First-principles data

Q: What does r²SCAN with half a core hole give for an O atom (neighbours Ga at 2.05 Å (which has 6 O), Zn at 2.05 Å (5 O), Ga at 2.09 Å (4 O), In at 2.15 Å (5 O); 2.85 Å from the defect) at an O vacancy (charge 0; the missing O was bonded to 2 Ga and 1 Zn; nearest metals Ga at 1.6 Å, Zn at 1.6 Å, Ga at 1.7 Å, Zn at 3.1 Å and In at 3.3 Å) in InGaZnO4 (amorphous) (remark: such values missed their lab check; a learned potential made the glass)?
A: The O K-edge XANES onset shift (same atom, with defect minus without) is -0.29 eV and the defect-induced shift of the same atom's O K-edge absorption centroid is -0.22 eV.